Calculated properties

With r²SCAN, we obtain for MoMn2Si (space group C2/m) an elastic Debye temperature of 608.1 K.